Q: What does DFT-PBEsol give for a (0 1 0)-oriented surface of AlGa2Li3S3Se3 (#8) (d_slab = 11.0 Å)?
A: The VBM depth below vacuum is 5.72 eV.

Q: What does DFT-r2SCAN give for GePbSn4Te6 (#12)?
A: The ρ is 6.612 g/cc, the ⟨dNN⟩ is 3.112 Å, the a-axis lattice constant is 23.20 Å, the unit-cell edge length b is 4.477 Å, the c is 7.796 Å and the conventional unit-cell parameter β is 109.4 °.

Task: estimate the r²SCAN+rVV10 result for γ′-Fe4N (Pm-3m).
Answer: net magnetization 2.17 μB/atom
In experiments on it, the saturation moment per atom is 1.74 μB (γ' perovskite-type, powder, 80 K, saturation magnetization).

Task: estimate the r²SCAN+D4 result for a two-dimensional structure of BiSbSeTe2 (#160) (1 ML) (remark: doubtful).
Answer: electron affinity 4.23 eV

Q: What does PBE0@PBE give for a (1 0 0)-oriented surface of GeN2OSi (#4) (d_slab = 9.6 Å)?
A: The electron affinity is 3.08 eV.

Q: What does PBE+D3(BJ) give for the (11-20) surface of HgMgSeTe (R3m) (11.2 Å film)?
A: The electron affinity is 3.84 eV.

Task: estimate the PET-OMat-S (machine-learned potential) result for a (1 0 0)-oriented surface of intermetallic MoPtNi (#44) (d_slab = 4.0 Å).
Answer: surface energy γ 2.33 J m⁻²

Q: What does rigid-ion Morse (force field) give for the (001) surface of α-PbO2-type SnO2 (Pbcn) (7.9 Å film)?
A: The surface energy γ is 2.01 J m⁻².

Q: What does DFT-PBEsol give for AsCo2I (#187)?
A: The cell volume per atom is 16.1 A^3/atom.

Q: What does DFT-PBEsol give for a (1 0 0)-oriented surface of PtPdSi2 (platinum palladium silicide) (#31) (d_slab = 5.3 Å)?
A: The ⟨dNN⟩ is 2.383 Å, the separation of the film's two opposite outermost atomic planes is 3.378 Å and the min. internuclear distance is 2.362 Å.

Task: estimate the vdW-DF-cx result for the (100) surface of PtPdSi (I-4m2) (10.1 Å film) (remark: doubtful: it includes the strain energy of another functional's geometry).
Answer: surface energy γ 1.68 J m⁻²

Task: estimate the DFT-PBEsol result for a neutral Sb-on-Cu antisite (site 1 of 2) in Cu3SbSe4 (I-42m) (32-atom cell).
Answer: average DOS within approximately ±0.4 eV of the Fermi level 0.404 states/eV per atom